With PBEsol+D3, we obtain for monoclinic ordered Sr₃As₁.₅P₀.₅ (#8) a theoretical band gap of 0.56 eV. With DFT-HSE06, we obtain for trigonal Ga₂AlBSb₄ (#156) a volume of 26.2 Å³ per atom. With DFT-PBEsol, we obtain for orthorhombic RbNa₂AuO₂ (#58) a theoretical smallest direct gap of 2.176 eV. With DFT-HSE06, we obtain for Sr3Ga2As4 (C2/c) a theoretical band gap of 1.35 eV. With r2SCAN+SOC, we obtain for orthorhombic Zr₄PdAu (#65) a volume of 20.6 Å³ per atom. Calculations on InGa2As3 (Cmc21) with DFT-PBEsol (remark: doubtful: the gap is so narrow that the bands may be crossed or inverted) yield a theoretical smallest direct gap of 0.020 eV. With DSH, we obtain for orthorhombic Sc₄GaAlN₆ (#38) (lattice fixed to that of Sc₄InAlN₆) a theoretical band gap of 1.98 eV. Calculations on Lu2ZnTiO6 (R-3) with DFT-HSE06 yield a lowest optical phonon at the zone centre (negative if imaginary) of 111.8 cm⁻¹.